Calculated properties

Si [P6<sub>3</sub>/mmc], interstitial Cu at the I3 (T2) stacking fault on (0001), charge +1, relative to its lowest site in the bulk / r2SCAN (VASP) (remark: not checked against measurements) / segregation energy at a site with 6 silicon neighbours, 4.7 Å from the fault centre: 0.062 eV / segregation energy at a site with 6 silicon neighbours, 12.6 Å from the fault centre: 0.217 eV / segregation energy at a site with 2 silicon neighbours, 12.7 Å from the fault centre: 0.011 eV / segregation energy at a site with 6 silicon neighbours, 12.7 Å from the fault centre: 0.072 eV / segregation energy at a site with 2 silicon neighbours, 15.8 Å from the fault centre: 0.009 eV